Simulation summary

crystal, symmetry, case, method, remark, result
AsNaS2, "Cc, monoclinic", "neutral As antisite on the Na site, relative to the pure elements, supercell of 32 atoms", HSE, doubtful: it includes the strain energy of another functional's geometry, formation energy 3.59 eV
AsBNb2, "P6_3/mmc, hexagonal", "P dopant on an As site, site fraction 1/8", mBEEF, -, density of states within about 0.4 eV of the Fermi level 0.281 states/eV per atom